DFT results

* ScYN<sub>2</sub> (space group P4/nmm, no. 129): DFT (PBEsol) formation energy -1.93 eV per atom
* Li6AsO5I (space group F-43m): HSE06 hybrid DFT (remark: doubtful: it includes the strain energy of another functional's geometry) formation energy -1.87 eV per atom
* RhCu<sub>5</sub> (space group Cmmm, no. 65), +5.4% shear strain between [100] and [001]: PET-MAD-S 1.6 (machine-learned potential) (remark: without LO-TO splitting) highest zone-center phonon frequency 266 cm⁻¹
* K2BaMoWO8 (space group R3m): TPSS (remark: doubtful) mean electron effective mass 4.76 electron masses
* 3C-Ag, +0.75% biaxial strain in the (110) plane: EAM (force field) energy relative to the unstrained cell 1.048 meV/atom, mean in-plane stress, positive in tension 1.299 GPa
* ordered La<sub>3</sub>N<sub>2</sub>Se<sub>0.5</sub>S<sub>0.5</sub> (space group C2/m, no. 12): r2SCAN+SOC (remark: doubtful: it includes the strain energy of another functional's geometry) formation energy -1.82 eV per atom
* PdCu<sub>2</sub> (space group C2/m, no. 12), -1.2% uniaxial strain along [100]: DFT (PBEsol) (remark: without LO-TO splitting) highest zone-center phonon frequency 253 cm⁻¹
* GaAl<sub>4</sub>N<sub>2</sub>As<sub>3</sub> (space group R3m, no. 160), -0.75% biaxial strain in the (0001) plane: PET-MAD-S 1.6 (machine-learned potential) volume 17.2 Å³ per atom
* ordered PtSe<sub>1.5</sub>Te<sub>0.5</sub> (space group P3m1, no. 156), +2% uniaxial strain along [1-100]: r2SCAN+D3(BJ) lattice constant a 3.872 Å, lattice constant c 10.16 Å, density 9.626 g/cm³, mean distance to the nearest neighbour 2.559 Å, shortest distance from Se to its first shell of neighbours 2.534 Å, longest distance from Se to its first shell of neighbours 2.580 Å
* Mn4C5 (space group I4/m): r2SCAN meta-GGA density 5.599 g/cm³, mean distance to the nearest neighbour 1.960 Å, lattice constant a 6.419 Å, lattice constant c 4.029 Å, mean distance from the Mn site to its 6 nearest neighbours 2.020 Å
* ordered Rb<sub>0.5</sub>Na<sub>0.5</sub>LiS (space group P4mm, no. 99): HSE12 computed band gap 3.63 eV
* Ti<sub>2</sub>VWN<sub>2</sub> (space group P4mm, no. 99): PET-MAD-S 1.6 (machine-learned potential) (remark: without LO-TO splitting) highest zone-center phonon frequency 524 cm⁻¹
* Mg<sub>2</sub>HgSTe<sub>2</sub> (space group Imm2, no. 44): revTPSS computed smallest direct gap 1.122 eV
* Cd<sub>3</sub>SbCl<sub>3</sub> (space group Pm, no. 6): r2SCAN meta-GGA volume 33.8 Å³ per atom
* ordered MgSe<sub>0.5</sub>Te<sub>0.5</sub> (space group R3m, no. 160): r2SCAN+D3(BJ) volume 29.4 Å³ per atom
* Y<sub>3</sub>Ni<sub>2</sub>Au (space group P4/mmm, no. 123), on the lattice of Y3Ni2Cu: HSE06 hybrid DFT (remark: without LO-TO splitting) highest zone-center phonon frequency 193 cm⁻¹
* Tl<sub>2</sub>Na<sub>2</sub>TiTe<sub>4</sub> (space group C222, no. 21), on the lattice of Cs2Na2TiTe4: HSE06 hybrid DFT computed smallest direct gap 2.137 eV
* Al<sub>6</sub>P<sub>2</sub>AsSb<sub>3</sub> (space group P3m1, no. 156), -1.5% biaxial strain in the (11-20) plane: PET-OMAD-S (machine-learned potential) volume 24.5 Å³ per atom
* ordered Si<sub>0.5</sub>Ge<sub>0.125</sub>Sn<sub>0.375</sub> (space group P2, no. 3): GFN1-xTB (tight binding) elastic Debye temperature 255.3 K
* NaMg2InSe2S2 (space group Fmm2): PET-OMAD-S (machine-learned potential) transverse speed of sound in a polycrystal 1.879 km/s, elastic Debye temperature 212.7 K
* InAu2Bi (space group P1): r2SCAN meta-GGA volume 23.0 Å³ per atom
* RhCuAl<sub>2</sub> (space group P4/mmm, no. 123): DFT (PBEsol) Drude plasma energy (along c) 5.282 eV, resistivity times mean free path, ρλ (mean over directions) 9.554 10⁻¹⁶ Ω m², resistivity times mean free path, ρλ (in the basal plane) 8.323 10⁻¹⁶ Ω m², resistivity times mean free path, ρλ (along c) 13.57 10⁻¹⁶ Ω m², Poisson's ratio (Hill average) 0.339, longitudinal speed of sound in a polycrystal 6.025 km/s
* GaTaO<sub>4</sub> (space group Cmmm, no. 65): r2SCAN meta-GGA computed smallest direct gap 2.479 eV
* ordered LiTa<sub>0.5</sub>Nb<sub>0.5</sub>O<sub>3</sub> (space group Amm2, no. 38), +0.5% biaxial strain in the (001) plane: r2SCAN meta-GGA longest distance from Ta to its first shell of neighbours 1.977 Å, strain normal to the (001) plane -0.638 %